Computed values

ordered Y2NiAl0.5Ga0.5 (P4/mmm, No. 123) / SevenNet-l3i5 (machine-learned potential) / mixing energy relative to Y2NiGa and Y2NiAl in the P4/mmm structure 1.427 meV atom⁻¹